Simulation summary

crystal; space group; theory; remark; result; expt.
FeGeS2; C222; r²SCAN+rVV10; -; "largest atomic moment 3.17 μB; magnetisation 0.00 T; lead of parallel spins over the best other order -214 meV per magnetic atom"; -
TcClF3; P-1; r²SCAN+rVV10; -; "largest atomic moment 1.49 μB; magnetisation 0.00 T; lead of parallel spins over the best other order -5.8 meV per magnetic atom"; -
Mn2MoO6; P312, #149; r²SCAN+U; -; "largest atomic moment 4.20 μB; magnetisation 0.24 T; lead of parallel spins over the best other order -9 meV per magnetic atom"; -
Mn3As; P4/nmm, #129; r²SCAN+rVV10; the magnetic order is undecided; "largest atomic moment 3.97 μB; magnetisation 0.00 T; size of the spin polarisation at Fermi level 0.00 %; lead of parallel spins over the best other order -170 meV per magnetic atom"; -
Rb2AgFeCl6; I4/m, #87; r²SCAN+U+rVV10; -; "largest atomic moment 4.00 μB; magnetisation 0.00 T; lead of parallel spins over the best other order -50 meV per magnetic atom"; -
Mg4Sc3Ti5S16; R-3m, #166; DFT (r2SCAN); the magnetic order is undecided; "largest atomic moment 0.85 μB; magnetisation 0.10 T; size of the spin polarisation at Fermi level 100 %; lead of parallel spins over the best other order 0.0 meV per magnetic atom"; -
Mn2Co4Ga; Amm2, #38; DFT (r2SCAN); -; "largest atomic moment 3.27 μB; magnetisation 1.73 T; size of the spin polarisation at Fermi level 26 %; lead of parallel spins over the best other order 32 meV per magnetic atom"; -
MnFeSnSe3; Pm; r²SCAN+rVV10; the magnetic order is undecided; "largest atomic moment 4.39 μB; magnetisation 0.00 T; size of the spin polarisation at Fermi level 3 %; lead of parallel spins over the best other order -119 meV per magnetic atom"; -
NiGe2O5; P-1, #2; r²SCAN+U; -; "largest atomic moment 1.70 μB; magnetisation 0.00 T; lead of parallel spins over the best other order -2 meV per magnetic atom"; -
NbMo2O6; Pc, #7; r²SCAN+U; -; "largest atomic moment 1.67 μB; magnetisation 0.00 T; lead of parallel spins over the best other order -6 meV per magnetic atom"; -
GaRuNbO6; P-1, #2; DFT (r2SCAN); -; "largest atomic moment 1.04 μB; magnetisation 0.00 T"; -
BaFe2As2; I4/mmm, #139; DFT (r2SCAN); -; "largest atomic moment 2.91 μB; magnetisation 0.00 T; size of the spin polarisation at Fermi level 0.00 %; lead of parallel spins over the best other order -279 meV per magnetic atom"; ordered moment 0.87 μB (for Fe)
CrRhSbO6; P42nm, #102; r²SCAN+U; -; "largest atomic moment 2.30 μB; magnetisation 0.24 T; lead of parallel spins over the best other order 39 meV per magnetic atom"; -
V2Au3P3; Pmmn, #59; r²SCAN+rVV10; the magnetic order is undecided; "largest atomic moment 0.56 μB; magnetisation 0.03 T; size of the spin polarisation at Fermi level 6 %; lead of parallel spins over the best other order 0.0 meV per magnetic atom"; -
Co3Rh2Pd; R32, #155; DFT (r2SCAN); -; "largest atomic moment 2.17 μB; magnetisation 1.21 T; size of the spin polarisation at Fermi level 51 %; lead of parallel spins over the best other order 138.7 meV per magnetic atom"; -
BaY3Si2; Imm2, #44; DFT (r2SCAN); the magnetic order is undecided; "largest atomic moment 0.33 μB; magnetisation 0.07 T; size of the spin polarisation at Fermi level 21 %"; -
ScCoNi3As4; P21/m; r²SCAN+rVV10; -; "largest atomic moment 0.98 μB; magnetisation 0.00 T; size of the spin polarisation at Fermi level 0.00 %; lead of parallel spins over the best other order -40 meV per magnetic atom"; -
Fe8P; P63/mmc, #194; DFT (r2SCAN); -; "largest atomic moment 2.83 μB; magnetisation 2.27 T; size of the spin polarisation at Fermi level 36 %; lead of parallel spins over the best other order 31 meV per magnetic atom"; -
SmHoMn2Fe2Ge2C2; Cm; DFT (r2SCAN); 4f moments left out; "largest atomic moment 2.52 μB; magnetisation 0.00 T; size of the spin polarisation at Fermi level 0.00 %"; -
Cu2PdGeO5; P2/m, #10; DFT (r2SCAN); -; "largest atomic moment 0.59 μB; magnetisation 0.00 T; size of the spin polarisation at Fermi level 0.00 %; lead of parallel spins over the best other order -17 meV per magnetic atom"; -
MoCo3Ni3; P4mm, #99; DFT (r2SCAN); the magnetic order is undecided; "largest atomic moment 2.02 μB; magnetisation 0.82 T; size of the spin polarisation at Fermi level 24 %; lead of parallel spins over the best other order 0.0 meV per magnetic atom"; -
CoGaNbO6; Pnc2, #30; r²SCAN+U; -; "largest atomic moment 0.39 μB; magnetisation 0.13 T; size of the spin polarisation at Fermi level 100 %; lead of parallel spins over the best other order 59.2 meV per magnetic atom"; -
Nb3Fe8Zn; P3m1, #156; DFT (r2SCAN); the magnetic order is undecided; "largest atomic moment 2.62 μB; magnetisation 0.00 T; size of the spin polarisation at Fermi level 0.00 %; lead of parallel spins over the best other order -3 meV per magnetic atom"; -
BaMnCrO6; P21/c, #14; r²SCAN+U; -; "largest atomic moment 2.56 μB; magnetisation 0.00 T; lead of parallel spins over the best other order -4 meV per magnetic atom"; -